Calculated properties

## SrCaO4 (space group C2, no. 5), -3% isotropic strain within the (001) plane
PET-OMat-S (machine-learned potential) results
volume: 13.9 Å³ per atom

## LaPO3 (space group R3m, no. 160), at the lattice parameters of LaAsO3
HSE06+BSE results
remark: doubtful
binding energy of the lowest direct exciton: 1.297 eV
energy of the lowest bright exciton: 3.402 eV
refractive index at 589 nm with excitons: 1.929

## Zr4AgCu (space group P4/mmm, no. 123)
LDA results
calculated band gap: 0.00 eV

## Ba2Zn (space group Amm2, no. 38)
MS-B86bl results
density of states within about 0.2 eV of the Fermi level: 0.981 states/eV per atom
mean Fermi velocity: 2.919 10⁵ m/s

## Hf4CO (space group P2/m, no. 10)
r²SCAN results
elastic Debye temperature: 365.2 K

## La2InNiB2N2 (space group P-4m2, no. 115)
HISS+SOC results
calculated band gap: 0.00 eV

## GaAlP2 (space group P-4m2, no. 115), -2.4% isotropic strain within the (110) plane
GGA-PBEsol results
energy relative to the unstrained cell: 10.42 meV/atom
mean in-plane stress, positive in tension: -3.453 GPa

## VMoS4 (space group Pm, no. 6), at the lattice parameters of ZrMoS4
rVV10 results
remark: without LO-TO splitting
top optical phonon: 361 cm⁻¹